DFT results

Q: What does r2SCAN give for GaS5Sr2Y in Cmc21?
A: The mean Sr Bader volume is 18.8 Å^3, the mean Y Bader volume is 14.3 Å^3, the mean Ga Bader volume is 12.5 Å^3 and the mean S Bader volume is 30.4 Å^3.